First-principles data

| Compound | Symmetry | Functional | Result |
|---|---|---|---|
| Ba-Sn-Bi compound Ba2SnBi2 | Immm, no. 71 | r²SCAN+rVV10 | shortest Bi–Bi bond length 3.15 Å; shortest Sn–Bi bond length 3.26 Å; shortest Ba–Bi bond length 3.63 Å |
| LiAg5Cl8 (lithium silver chloride) | I-4, no. 82 | r2SCAN | shortest Li–Cl bond length 2.43 Å; shortest Ag–Cl bond length 2.54 Å |
| Ca2Pt4InGa3 | P-4m2 | r2SCAN | shortest Pt–Ga bond length 2.46 Å; shortest Pt–In bond length 2.67 Å; shortest Ca–Pt bond length 3.18 Å |
| C24H34O14 | P-1, no. 2 | r²SCAN+rVV10 | shortest H–O bond length 0.97 Å; shortest C–H bond length 1.09 Å; shortest C–O bond length 1.22 Å; shortest C–C bond length 1.40 Å |